compound & system & method & remark & log10 of the desorption rate constant in s⁻¹ (200 °C) & log10 of the desorption rate constant in s⁻¹ (300 °C) & log10 of the desorption rate constant in s⁻¹ (400 °C) \\
\hline
Ir(Me-amd)(CO)2 adsorbed on Al/Ir-terminated IrAl(110) & Me-amd: N,N'-dimethylacetamidinate & detailed balance with unit sticking on r2SCAN+rVV10//rev-vdW-DF2 & the same calculation in rev-vdW-DF2 missed its lab check on binding energies & -15.3 & -9.0 & -4.6 \\
CH$_{3}$CHCHC(CH$_{3}$)O adsorbate on the Co/Si-terminated CoSi$_{2}$(110) facet & - & detailed balance with unit sticking on rev-vdW-DF2 & this method missed its lab check on binding energies & -2.8 & 1.1 & 3.8 \\
cyclo[C(CH2)CHCHCHCH] adsorbed on Rh(211) & - & detailed balance with unit sticking on optB88-vdW//rev-vdW-DF2 & the same calculation in rev-vdW-DF2 missed its lab check on binding energies & -19.4 & -12.8 & -8.3 \\
SiCl$_{2}$I$_{2}$ adsorbate on the Co/Si-terminated CoSi(100) facet & - & detailed balance with unit sticking on rev-vdW-DF2 & this method missed its lab check on binding energies; an adsorbed state has a lower form, perhaps behind a barrier & 2.6 & 5.1 & 6.8 \\
CH2NH adsorbed on Al/Sc-terminated Al3Sc(111) & - & detailed balance with unit sticking on optB88-vdW//rev-vdW-DF2 & the same calculation in rev-vdW-DF2 missed its lab check on binding energies & -4.5 & -0.7 & 2.0 \\
AlH2(CH3CH(CH3)O) adsorbed on Al-terminated γ-TiAl(110) & - & detailed balance with unit sticking on rev-vdW-DF2 & this method missed its lab check on binding energies; some starts fell apart, so it may be short-lived & -6.0 & -1.8 & 1.1 \\
CH$_{3}$Br adsorbed on the nitrogen-terminated (10$\bar{1}$1) face of epsilon-phase TaN & - & detailed balance with unit sticking on r2SCAN+rVV10//rev-vdW-DF2 & the same calculation in rev-vdW-DF2 missed its lab check on binding energies & 0.9 & 3.3 & 5.0 \\
HCN adsorbed on Hf/N-terminated HfN(100) & - & detailed balance with unit sticking on r2SCAN+rVV10//rev-vdW-DF2 & the same calculation in rev-vdW-DF2 missed its lab check on binding energies; the program warned about an electronic state & -6.5 & -2.4 & 0.4 \\
Ti(N(CH3)2)4 adsorbed on Si-terminated C54-TiSi2(111) & - & detailed balance with unit sticking on rev-vdW-DF2 & this method missed its lab check on binding energies & 4.2 & 7.3 & 9.5 \\
C$_{2}$H$_{2}$ adsorbate on the Al/Rh-terminated RhAl(110) facet & - & detailed balance with unit sticking on optB88-vdW//rev-vdW-DF2 & the same calculation in rev-vdW-DF2 missed its lab check on binding energies & -6.3 & -2.3 & 0.6 \\
MoOI2 adsorbed on Si-terminated tetragonal MoSi2(112) & - & detailed balance with unit sticking on optB88-vdW//rev-vdW-DF2 & the same calculation in rev-vdW-DF2 missed its lab check on binding energies; some starts fell apart, so it may be short-lived & -27.5 & -19.4 & -13.7 \\
CH$_{3}$Cl on Si-terminated Mo$_{3}$Si(110) & - & detailed balance with unit sticking on r2SCAN+rVV10//rev-vdW-DF2 & the same calculation in rev-vdW-DF2 missed its lab check on binding energies & 9.8 & 10.7 & 11.2 \\
SiBr3Cl adsorbed on Si-terminated ZrSi2(021) (axes c < a < b) & - & detailed balance with unit sticking on rev-vdW-DF2 & this method missed its lab check on binding energies & 12.4 & 13.1 & 13.6 \\
HI adsorbed on Mo(321) & - & detailed balance with unit sticking on rev-vdW-DF2 & this method missed its lab check on binding energies & 5.2 & 6.8 & 8.0 \\
H$_{2}$ on a ScSi(010) surface terminated by both Sc and Si atoms (indexed with c < a < b) & - & detailed balance with unit sticking on optB88-vdW//rev-vdW-DF2 & the same calculation in rev-vdW-DF2 missed its lab check on binding energies & 11.8 & 12.1 & 12.2 \\
Al(CH$_{2}$CHCH$_{2}$)(CH$_{3}$)$_{2}$ adsorbate on the Al/Ni-terminated NiAl(110) facet & - & detailed balance with unit sticking on rev-vdW-DF2 & this method missed its lab check on binding energies & 4.5 & 6.9 & 8.6 \\